## HfPdZn4 (space group P4/mmm)
HISS results
calculated VBM–CBM gap: 0.0 eV

## L12 Ni3Si, Au atom occupying a Si lattice site (AuSi), 1 in every 8 substituted
rev-vdW-DF2 results
remark: doubtful: it includes the strain energy of another functional's geometry
energy of substitution: 2.7 eV

## ordered In0.25Al0.75As (space group #24), neutral As antisite on the In site (AsIn), calculated in a cell of 32 atoms
DD-PBE0 results
calculated widest band gap in the vicinity of the Fermi level: 0.421 eV
calculated highest occupied to lowest unoccupied eigenvalue gap: 0.421 eV

## CoPtNi2 (100) (space group #139), 5.4 Å thick
DFT-PBEsol results
surface energy per unit area: 2.6 J/m2

## ordered Ge0.5Si0.5C (100) (space group #40), 10.6 Å thick
hybrid DFT (HSE06) results
remark: doubtful: the cells may differ in a second way, such as a distortion that only some of them made, so their differences needn't come from the stated change
calculated VBM–CBM gap: 0.0 eV

## RhPt5Pd4 (space group P4/mmm), (110) surface, 7.8 Å film
DFT (r2SCAN) results
calculated VBM–CBM gap: 0.0 eV

## Mg3In2Ga (010) (space group #65), 6.8 Å thick
DFT (LDA) results
calculated VBM–CBM gap: 0.0 eV

## FeGe3 (space group P-1), neutral Ge vacancy (site 3 of 3), 32-atom cell, Fe-rich
r²SCAN+rVV10 results
remark: doubtful: it includes the strain energy of another functional's geometry
formation energy: 1.6 eV

## NiAl8 (space group #139), neutral vacant Al site (VAl) (next to 11 Al and 1 Ni), calculated in a cell of 27 atoms
v2-sregTM results
DOS within ~0.4 eV of EF: 0.452 states/eV per atom

## CsCaI3 (space group Cmcm), Te substituting for I (5-fold site), 1 in 18
r²SCAN+D3(BJ) results
remark: doubtful: it includes the strain energy of another functional's geometry
energy of substitution: 2.4 eV

## La2CoRhO6 (11-20) (space group #148), 5.6 Å thick
DFT (r2SCAN) results
highest spin magnetic moment among all atomic sites: 1.819 μB

## V5W2Cr (space group I4/mmm), (100) surface, 8.5 Å film
DFT-PBEsol results
DOS within ~0.2 eV of EF: 1.142 states/eV per atom